Simulation summary

crystal	method	remark	activation enthalpy at 298 K (from separated reactants, triplet path) [kJ/mol]
oxygen-transfer redox reaction MoCl$_{4}$(g) + N$_{2}$O(g) → MoOCl$_{4}$(g) + N$_{2}$(g)	PW6B95-D3(BJ)//ωB97X-D3(BJ)	the same calculation in ωB97M-V missed its lab check on activation energies	139.1